Simulation summary

Formula & Space group & Method & γ$_{surf}$ [J/m^2] \\
\hline
LiSr$_{2}$Fe$_{2}$N$_{3}$(1 0 1) & C2/c & r2SCAN & 1.0 \\
Fe$_{6}$Co(11-20) & R-3m & r2SCAN & 2.6 \\